DFT results

monoclinic PuCBr in C2/m by r2SCAN+rVV10 -> closest C–C contact distance 1.34 angstrom, Pu–C nearest-neighbor distance 2.33 angstrom, Pu–Br nearest-neighbor distance 2.93 angstrom
tetragonal Bi2GdO4At in P4/mmm by r2SCAN -> ΔE_hull 0.0 meV/atom, calculated density 9.16 g/cm³, SOC-corrected formation energy -1.874 eV/atom
ZrSnS3 in P21/m by r2SCAN+rVV10 -> second-order elastic constant C11 85.7 GPa, second-order elastic constant C12 25.1 GPa, second-order elastic constant C13 15.7 GPa, second-order elastic constant C22 101 GPa, second-order elastic constant C23 17.1 GPa, second-order elastic constant C33 35.8 GPa
tetragonal SnGa3Ag4La2 in P-4m2 by r2SCAN -> formation energy per atom -0.42 eV/atom